DFT results

At the DFT (LDA) level, tetragonal Ba₂CaPbO [P4/mmm, No. 123] (remark: doubtful: the cell and its end members may not have kept one structure) shows an alloy formation enthalpy from the Pm3̄m parent compounds Ba₃PbO and Ca₃PbO of 68.82 meV per atom.